DFT results

compound & system & method & remark & result \\
\hline
loss of one N atom from adsorbed NH$_{2}$N to the Ru(10-15) surface, leaving NH$_{2}$* and N* & - & RPBE//rev-vdW-DF2 & not checked against measurements & reaction energy (each species adsorbed separately) -2.25 eV \\
amorphous-phase InGaZnO$_{4}$ & In atom (bonded to 6 O; to 5 O without the defect; 3.15 Å from the defect) at interstitial H (charge +1; as a hydroxyl; nearest metals Zn at 2.3 Å, Zn at 2.3 Å, Zn at 2.6 Å, Zn at 2.6 Å and In at 2.8 Å) & r²SCAN & such values missed their lab check, which had only other elements; a learned potential made the glass & quadrupole coupling C_Q of ¹¹⁵In -240 MHz; field-gradient asymmetry η 0.74 \\
Al(CH$_{3}$)$_{2}$Br adsorbed at the Al-terminated γ-TiAl(110) surface & - & rev-vdW-DF2 & - & shortest bond from adsorbate Al to surface Al 2.65 Å; shortest bond from adsorbate Al to surface Ti 2.77 Å; shortest bond from adsorbate Br to surface Al 2.52 Å; shortest bond from adsorbate C to surface Al 2.12 Å; Al-Br bond length within the adsorbate 2.62 Å; longest Al-C bond length within the adsorbate 2.34 Å \\
an O vacancy near the interface of HfO2/SiO2 on Si(110) & 1.5 Å into the amorphous HfO2 from interface 2, the first interface of SiO2 with HfO2, at a site bonded to 3 Hf & HSE06 & one site in one model & net spin moment (charge state +1) 1 μB; shortest distance across the vacancy, Hf-Hf (charge state +1) 3.21 Å; largest Hirshfeld spin of one atom, on Hf (charge state +1) 0.32 μB \\
clean monoclinic ZrO$_{2}$(-111) substrate after CH$_{2}$ adsorption & non-dissociative adsorption, θ = 0.75 nm⁻² & r²SCAN+rVV10 & - & net Bader charge on the adsorbate 0.11 e; vacuum level shift on adsorption 0.00 eV; magnitude of the adsorbate's Hirshfeld spin moment 0.00 μB \\
CH3CH2O adsorbed on Mo(110) precovered with 5.3 Br per nm² & 1.12 nm² cell & rev-vdW-DF2 & the layer rearranges into a higher form than its reference, and a lower one may exist & shortest bond from adsorbate O to surface Mo 2.08 Å; C-H bond length within the adsorbate 1.10 Å; C-C bond length within the adsorbate 1.51 Å; C-O bond length within the adsorbate 1.46 Å \\
interstitial O in amorphous In-Ga-Zn oxide (In:Ga:Zn = 3:1:2) & at a site where it rests at charge 0 as a peroxide ion, with O bonded to Ga at 1.92 Å, Zn at 1.98 Å, and O bonded to Ga at 2.02 Å, Ga at 2.09 Å & HSE06 (relaxed in HSE06) & a learned potential made the glass; not checked against measurements, and a related check on crystals missed; one site in one model & transition level below conduction band (0/-1) -0.04 eV; transition level below conduction band (-1/-2) 1.30 eV; transition level above valence band (0/-2) 1.59 eV; transition level above valence band (0/-1) 2.26 eV; transition level above valence band (-1/-2) 0.92 eV \\
interstitial H near the interface of Si$_{3}$N$_{4}$ with Al$_{0.25}$Ga$_{0.75}$N of either polarity & 3.6 Å into the Al0.25Ga0.75N from interface 1, the metal face, (0001), of Al0.25Ga0.75N against Si3N4, bonded to 1 N at charge +1, bonded to 1 Al + 2 Ga at charge -1 & HISS & one site in one model; shallow levels aren't counted; its depth differs with its charge & stable charge with the Fermi level at the VBM of Al0.25Ga0.75N 1 e; stable charge with the Fermi level at the CBM of Al0.25Ga0.75N -1 e \\